Simulation summary

DFT (r2SCAN) run on BeGaAlGeN4 (space group No. 7) finished: net magnetization = 0.00 μB per atom
DFT (r2SCAN) run on Ta3Ru2Hg2 (space group No. 139) finished: net magnetization = 0.00 μB per atom
r²SCANh run on Cs8Sn7PoI8O48 (space group No. 5) finished: net magnetization = 0.00 μB per atom
DFT (r2SCAN) run on MgAl3As3Te (space group No. 26) finished: net magnetization = 0.00 μB per atom
hybrid DFT (HSE06) run on MgZn2O3 (space group No. 36) finished: net magnetization = 0.00 μB per atom
r²SCAN+rVV10 run on HgZn3O4 (space group P21) finished: net magnetization = 0.00 μB per atom
r²SCAN+rVV10 run on RbBa3Si4 (space group No. 59) finished: net magnetization = 0.00 μB per atom
r²SCAN+rVV10 run on LiCa4B3N6 (space group No. 229) finished: net magnetization = 0.00 μB per atom